First-principles data

At the PBEsol level, In/F co-doped BaTiO3 perovskite (1 In replacing Ti and 1 F replacing O per 8 f.u.) (lowest arrangement found, stress-free, space group P1, pseudocubic axes a ≤ b ≤ c, single domain at 0 K and fixed strain) (remark: the same calculation in r2SCAN+rVV10 missed its lab check; the cell is polar, so this may be a frozen ferroelectric's response) shows a relative permittivity εr in the a direction from the D–E chord between ±1 MV/cm of 56.5, a polarization change ΔP along a under 1 MV/cm applied in the dielectrically stiffer sense of 3.57 μC/cm², a Wst (1 MV/cm, E ∥ a, stiffer sense) of 1.71 J/cm³, a P(1 MV/cm) − P(0) along a in the softer sense of 6.26 μC/cm² and an energy storage density at 1 MV/cm along the a axis, in the softer sense of 3.74 J/cm³.

At the PBEsol level, Ca/Hf co-doped BaTiO3 perovskite (2 Ca replacing Ba and 2 Hf replacing Ti per 8 f.u.) (one quasi-random cell, stress-free, space group Cm, pseudocubic axes a ≤ b ≤ c, single domain at 0 K and fixed strain) (remark: the same calculation in r2SCAN+rVV10 missed its lab check; the field probably drives it into or near another form; the cell is polar, so this may be a frozen ferroelectric's response; its symmetry isn't settled) shows an effective dielectric constant along the b axis over a ±1 MV/cm field range of 140, an induced polarization along b at 1 MV/cm (stiffer sense) of 4.87 μC/cm², a Wst (1 MV/cm, E ∥ b, stiffer sense) of 2.31 J/cm³, a P_ind along b at 1 MV/cm (softer field polarity) of 19.83 μC/cm² and a stored energy density at 1 MV/cm along the b axis for the softer field polarity of 10.32 J/cm³.